At the r2SCAN+rVV10 level, trigonal La$_2$O$_3$Y (P$\bar{3}$m1, No. 164) shows a magnetic moment of 0.00 μB/atom.

At the r²SCAN level, the (21-30) surface of Zr2In (P63/mmc) shows a work function of 3.94 eV.

At the r²SCAN level, hexagonal CGaTiV (P6$_3$mc, No. 186) shows an average volume per atom of 12.6 Å^3/atom.

At the r2SCAN+rVV10 level, rhombohedral Cu$_3$La$_3$Sb$_4$ (R$\bar{3}$m, No. 166) shows an average volume per atom of 25.7 Å^3/atom.

At the r²SCAN level, TiTlPb (Fddd) shows an average volume per atom of 24.5 Å^3/atom.

At the r2SCAN+rVV10 level, hexagonal CsLuO$_2$ (P6$_3$/mmc, No. 194) shows an average volume per atom of 17.5 Å^3/atom.

At the r²SCAN level, rhombohedral LiMoO$_8$VZn$_2$ (R3, No. 146) shows a modulus of rigidity of 16 GPa and an E of 41 GPa.

According to r²SCAN, a (011) slab of orthorhombic Al$_5$Co$_6$Y$_7$ (Pmn2$_1$, No. 31) has a surface energy of 1.35 J/m².

According to HSE06, cubic K$_3$O$_{12}$P$_3$Yb$_2$ (Ia$\bar{3}$d, No. 230) has a calculated minimum direct band gap of 4.47 eV.

According to HSE06, as a correction to r2SCAN+rVV10, a (001) slab of tetragonal HfN$_2$Ra (P4/nmm, No. 129) has an ionisation energy calculated with HSE06 of 1.83 eV and a HSE06 electron affinity of -0.12 eV.

At the r²SCAN level, Lu16Ti15SbO56 (R-3m) shows a crystal density of 7.47 g/cm^3, an energy relative to competing phases of 31 meV/atom and a cohesive energy E$_c$ of 6.95 eV atom⁻¹.

According to RPBE, a (100) slab of bilayer ruthenate Ca$_3$O$_7$Ru$_2$ has an adsorption energy of atomic hydrogen at the GGA-RPBE level of -0.29 eV, an adsorption energy of OH calculated with the RPBE functional of 0.03 eV and a ΔE(*H) − ΔE(*OH) (GGA-RPBE) of -0.32 eV.